{"compound": "the aqueous equilibrium [Sn(HO2)(OH)3(H2O)2] ⇌ [Sn(HO2)(OH)4(H2O)]⁻ + H⁺", "system": "ligand, in any protonation state: peroxide", "method": "PBE0-D3(BJ)/SMD//B3LYP-D4 with no outer waters and a literature proton hydration energy", "remark": "the same calculation in ωB97M-V/SMD missed its lab check; the method's mean absolute error on like measurements is 4.1 log units", "pK_a at 25 °C": 5.8}
{"compound": "free-standing ZrO2 slab (parent phase: tetragonal P42/nmc, orientation: (001), cation layers: 6)", "system": "indexing cell 3.6 Å × 3.6 Å × 5.2 Å, O-to-NH substitution density of 1 per 26 Å² per side", "method": "r²SCAN+rVV10", "remark": "not checked against measurements", "eff. coordination no., cation layer 1 from the surface, avg. of both faces": 4.8, "eff. coordination no., cation layer 2 from the surface, avg. of both faces": 6.0, "eff. coordination no., cation layer 3 from the surface, avg. of both faces": 6.3}
{"compound": "gas-phase dissociation In(allyl)Me2 → In(allyl)Me + CH3", "method": "r²SCAN-D4//ωB97X-D3(BJ)", "remark": "not checked against measurements", "bond dissociation energy at 0 K [eV]": 2.35}
{"compound": "SiCl4 on the bare (110) surface of rutile TiO2", "system": "coverage 0.87 per nm², reacted: split into SiCl3 (on O and Ti) and Cl (on Ti), 1 Si-Cl bond opened", "method": "rev-vdW-DF2//r²SCAN+rVV10", "remark": "not checked against measurements; depends on the slab's thickness; other products may be lower", "energy of reactive adsorption from the gas phase, negative for exothermic adsorption [eV]": -1.77}
{"compound": "surface reaction SiH3Br_ads → SiH3_ads + Br_ads on single-crystal Mo(110)", "method": "r²SCAN+rVV10//rev-vdW-DF2", "remark": "not checked against measurements", "reaction energy at infinite separation of the adsorbed species [eV]": -1.26}
{"compound": "the reaction CH3CH(CH2)OH* → CH2CH(CH2)OH* + H* on Ir(111)", "method": "r²SCAN+rVV10//rev-vdW-DF2", "remark": "the same calculation in rev-vdW-DF2 missed its lab check", "ETS − EIS, with the adsorbed reactant as initial state [eV]": 0.48}
{"compound": "SiO2 on the polar planes of SiC (4H polytype, model 2)", "system": "C atom (bonded to 1 C at 1.69 Å and 4 Si at 1.78 to 1.88 Å; 1.7 Å from the defect's centre; 1.7 Å into the 4H-SiC from the interface at the Si face (0001) of 4H-SiC) at a C dangling bond (backed by three Si, a C adatom over a second-layer C) (charge +1; at the interface at the Si face (0001) of 4H-SiC) in a stack", "method": "r²SCAN ΔSCF on HSE06 geometries", "remark": "atoms' shifts narrowly missed their lab check; one small model of the interface", "C 1s binding energy minus its average over interior sites of the 4H-SiC without the defect [eV]": 0.90}
{"compound": "substitutional N at the O site in amorphous InGaZnO4", "system": "at an O site originally bonded to Ga at 1.88 Å, Zn at 2.06 Å, Ga at 2.15 Å, In at 2.18 Å", "method": "DD-PBE0", "remark": "a learned potential made the glass; not checked against measurements, and a related check on crystals missed; a single hole may be bound too weakly; one site in one model; may include the glass's own relaxation; includes a lasting rearrangement of the glass", "effective correlation energy U_eff [eV]": 0.06}